* YAlN2 in P3m1: GW (G0W0 from PBE) computed smallest direct gap 3.258 eV
* SnGeSi₈ in No. 160, (0001) biaxial strain, ε = -0.75%: GGA-PBEsol energy relative to the unstrained structure 1.447 meV per atom, ⟨σ∥⟩ (tension positive) -1.408 GPa
* Pb2ZrTiO6 in Pmm2, +1% biaxial strain in the (100) plane: GGA-PBEsol cell parameter a 3.973 Å, b 8.014 Å, c-axis lattice parameter 4.307 Å, ρ 7.865 g/cm^3, mean nearest-neighbour (NN) spacing 2.034 Å, shortest center-to-vertex distance in the O coordination polyhedron 1.760 Å
* Ba₂TiSnO₆ in No. 123, +2.4% [001] uniaxial strain: rigid-ion Morse (force field) energy relative to the unstrained structure 4.039 meV per atom, σ_uniaxial (tensile > 0) 3.905 GPa
* V₂Mo₂SSe₇ in No. 156: r²SCAN+rVV10 near-Fermi-level density of states (DOS, window half-width ≈ 0.4 eV) 0.179 states/eV per atom, spin polarization around the Fermi energy -10.56 %, maximum local spin moment 1.105 μ_B
* PtPd₂GaAl₂ in No. 65: PET-OMat-S (machine-learned potential) lowest zone-center optical phonon frequency (negative if imaginary) 40.69 cm-1
* LuSi₂NbO₈ in No. 119: GGA-PBE cell parameter a 6.691 Å, c-axis lattice parameter 5.978 Å, ρ 5.609 g/cm^3, mean nearest-neighbour (NN) spacing 1.728 Å
* L12 NbCo₃: GGA-PBEsol formation energy from the elements -0.21 eV per atom [measured: NbCo3 (phase not stated): formation enthalpy = -14.1 kcal/mol (298 K)]